Formula	Space group	Case	Functional	Result
orthorhombic Co₃Ni₃W₂	Amm2, no. 38	on the lattice of W2Rh3Co3	DFT (LDA)	total magnetic moment per atom 0.00 μB/atom
tetragonal ZnCu₂GeSe₄	I4̄, no. 82	-	PET-OMat-S+D3(BJ) (machine-learned potential)	G_Hill 27.19 GPa; Young's modulus E in the Hill approximation 71.77 GPa; C11 88.51 GPa; C12 56.07 GPa; C13 55.49 GPa; C33 86.76 GPa